Simulation summary

MACE-MPA-0 (machine-learned potential) gives MnCo2Fe8 (space group C2/m) a ΔE_f of 0.0 eV atom⁻¹.

HSE06 predicts that Au3Pd4Ta2 (space group #12) has a computed energy band gap of 0.0 eV.